DFT results

Task: estimate the ωB97M-V//ωB97X-D3(BJ) result for electron-impact cracking of C2H3 gas to CH2C⁺ + H + 2e⁻ (parent molecule: vinyl radical) (remark: not checked against measurements).
Answer: thermochemical threshold E_th(0 K) 14.46 eV

Q: What does r²SCAN with a full core hole give for an O atom (neighbours Ga at 1.97 Å (which has 5 O), Zn at 2.11 Å (5 O), In at 2.16 Å (5 O), In at 2.33 Å (4 O); 3.54 Å from the defect) at an O vacancy (charge 0; the missing O was bonded to 2 In, 1 Ga and 1 Zn; nearest metals In at 1.9 Å, Zn at 2.0 Å, Ga at 2.0 Å, In at 2.1 Å and Zn at 3.3 Å) in amorphous InGaZnO4 (remark: such values missed their lab check; a learned potential made the glass)?
A: The ΔE_onset (O K-edge XAS, relative to the same atom without the defect) is -0.10 eV and the shift of the intensity-weighted mean energy of the O K-edge absorption vs. the same atom with the defect absent is -0.14 eV.

Q: What does rev-vdW-DF2//r²SCAN+rVV10 give for Mo(CO)6 adsorbed on a full inhibitor layer of hexanethiol (bound by HexSH → C6H13S* + ½ H2; 6.1 per nm²), less one molecule per cell, on clean (110) facet of W (A = 1.48 nm² per cell) (remark: not checked against measurements; the reference layer relaxed to a lower form)?
A: The molecular adsorption energy (negative if bound) is -0.41 eV.

Q: What does ωB97M-V//r²SCAN+rVV10 give for the reaction O-H* + SiMe3(NMe2) → O-SiMe3* + HNMe2 (first ligand exchange) on Si0.5Ge0.5(100), with OH on each dimer's Si and H on its Ge, on alternate sides of the row (1.22 nm² cell) (remark: r2SCAN+rVV10 missed its lab check on barriers; one random arrangement of the alloy)?
A: The E_a (relative to the adsorbed state) is 0.42 eV, the transition-state energy relative to the separated reactants is -0.37 eV and the reverse barrier from the adsorbed products is 1.01 eV.